First-principles data

| Formula | System | Method | Remark | Result |
|---|---|---|---|---|
| reaction Ru(CH3C(CH)CHC(CH2)CH3)* → Ru* + CH3C(CH)CHC(CH2)CH3* on Ru(10-15) precovered with 13.3 O per nm² | supercell area of 1.35 nm² | harmonic transition-state theory on RPBE//rev-vdW-DF2 | the layer rearranges into a higher form than its reference, and a lower one may exist; the search may have missed a lower arrangement of the layer | log10 of the forward rate coefficient in s⁻¹ at 200 °C -46.5; log10 of the forward rate coefficient in s⁻¹ at 300 °C -36.1; log10 of the forward rate coefficient in s⁻¹ at 400 °C -28.7; log10 of the reverse reaction rate per site in s⁻¹ at unit coverages and 300 °C -17.6 |
| the reaction IrCl(CO)3* → IrCl(CO)2* + CO* on Ir(111) precovered with 6.8 Cl per nm² | 1.03 nm² cell | harmonic transition-state theory on r²SCAN+rVV10//rev-vdW-DF2 | the same calculation in rev-vdW-DF2 missed its lab check on clean surfaces' barriers; the layer rearranges into a higher form than its reference, and a lower one may exist; may be too fast, as any rise to the separated fragments isn't counted | log10 of the forward rate coefficient in s⁻¹ at 200 °C 7.5; log10 of the forward rate coefficient in s⁻¹ at 300 °C 8.4; log10 of the forward rate coefficient in s⁻¹ at 400 °C 9.0; log₁₀ of the reaction probability per gas-surface collision at 300 °C, without blocking by the layer 0.0 |
| surface reaction MoOCl₃_ads → MoCl₃_ads + O_ads on Mo(110) with 10.7 × 10¹⁴ cm⁻² of preadsorbed O | supercell area of 1.12 nm² | harmonic transition-state theory on optB88-vdW//rev-vdW-DF2 | the same calculation in rev-vdW-DF2 missed its lab check on clean surfaces' barriers; the layer rearranges into a higher form than its reference, and a lower one may exist; an adsorbed state may be short-lived; it may split as it lands; a ligand has nearly left the adsorbed molecule; the layer has a lower arrangement that the search missed; the barrier may be far too high, as the path may not begin at the reactant's lowest pose; only an estimate, as no saddle converged; may be too fast, as any rise to the separated fragments isn't counted | log10 of the forward rate coefficient in s⁻¹ at 200 °C -4.5; log10 of the forward rate coefficient in s⁻¹ at 300 °C -1.5; log10 of the forward rate coefficient in s⁻¹ at 400 °C 0.6 |
| elementary step CF₃CO* + * → CF₂CO* + F* on Rh(100) | - | harmonic transition-state theory on RPBE//rev-vdW-DF2 | - | log10 of the forward rate coefficient in s⁻¹ at 200 °C -0.4; log10 of the forward rate coefficient in s⁻¹ at 300 °C 2.0; log10 of the forward rate coefficient in s⁻¹ at 400 °C 3.6; log10 of the reverse reaction rate per site in s⁻¹ at unit coverages and 300 °C 3.0 |